At the HSE06 level, ScTiNi intermetallic (#62) shows a near-Fermi-level density of states (DOS, window half-width ≈ 0.4 eV) of 0.465 states/eV per atom.

According to SOGGA, phosphorus incorporated on the sulfur sublattice (P_S) (site 1 of 2) in Sc4SeS3 (#65) (1 in 12) has a near-Fermi-level density of states (DOS, window half-width ≈ 0.4 eV) of 0.486 states/eV per atom.

At the PBEsol level, Pt8Zn4SiGe3 (#8) shows a near-Fermi-level density of states (DOS, window half-width ≈ 0.4 eV) of 0.339 states/eV per atom and a mixing enthalpy with respect to P21/m Pt2ZnSi and P21/m Pt2ZnGe of 1.527 meV per atom.

According to r2SCAN+rVV10+SOC, platinum incorporated on the palladium sublattice (Pt_Pd) in CaPdRuGe2 (calcium palladium ruthenium germanide) (#119) (1 in 5) has a near-Fermi-level density of states (DOS, window half-width ≈ 0.4 eV) of 0.360 states/eV per atom.

According to HSE06, Y5ScP2As3Sb (#8) has a near-Fermi-level density of states (DOS, window half-width ≈ 0.4 eV) of 0.078 states/eV per atom and a mixing enthalpy with respect to C2/m Sc6P2As3Sb and C2/m Y6P2As3Sb of 23.78 meV per atom.

At the HISS level, a neutral gold antisite on the copper site (Au_Cu) (site 2 of 7) in AuCu14Al intermetallic (#38) (48-atom cell) shows a near-Fermi-level density of states (DOS, window half-width ≈ 0.4 eV) of 0.214 states/eV per atom.

According to r²SCAN, platinum incorporated on the gallium sublattice (Pt_Ga) in D019 Fe3Ga (1 in 6) has a near-Fermi-level density of states (DOS, window half-width ≈ 0.4 eV) of 0.660 states/eV per atom, a spin polarization P close to the Fermi level of -49.09 %, a total spin moment per cell of 43.78 μB and a maximum spin magnetic moment on a single atom of 2.537 μB.

According to HSE06, platinum incorporated on the palladium sublattice (Pt_Pd) (next to 4 Au, 4 In and 3 Pd) in Pd3Au2In2Sn intermetallic (#160) (16.7% Pt) has a near-Fermi-level density of states (DOS, window half-width ≈ 0.4 eV) of 0.287 states/eV per atom.

According to WC, PdPtNi3GeSi3 (Pm) has a near-Fermi-level density of states (DOS, window half-width ≈ 0.4 eV) of 0.360 states/eV per atom.

At the HSE06 level, a neutral bismuth interstitial (Bi_i) in Sc6PtBi2 intermetallic (#157) (27-atom cell) shows a near-Fermi-level density of states (DOS, window half-width ≈ 0.4 eV) of 0.622 states/eV per atom.

According to r²SCAN, Ag4CuIn intermetallic (#156) has a near-Fermi-level density of states (DOS, window half-width ≈ 0.4 eV) of 0.267 states/eV per atom.

At the r2SCAN+SOC level, Ti4WAl2C3 (titanium tungsten aluminum carbide) (#160) shows a near-Fermi-level density of states (DOS, window half-width ≈ 0.4 eV) of 0.334 states/eV per atom.

At the vdW-DF2 level, Ga12Te3Se3S4 (#10) shows a near-Fermi-level density of states (DOS, window half-width ≈ 0.4 eV) of 0.335 states/eV per atom.

According to PBEsol, Sc2Ni4GaGe3 (scandium nickel gallium germanide) (#115) has a near-Fermi-level density of states (DOS, window half-width ≈ 0.4 eV) of 0.614 states/eV per atom.

At the MS-B86bl level, lead incorporated on the zirconium sublattice (Pb_Zr) in CdI2-type ZrTe2 (25% Pb) shows a near-Fermi-level density of states (DOS, window half-width ≈ 0.4 eV) of 0.513 states/eV per atom.

At the HSE06 level, a neutral gallium vacancy (V_Ga) in Y4Ga2O (yttrium gallium oxide) (#139) (35-atom cell) shows a near-Fermi-level density of states (DOS, window half-width ≈ 0.4 eV) of 0.368 states/eV per atom.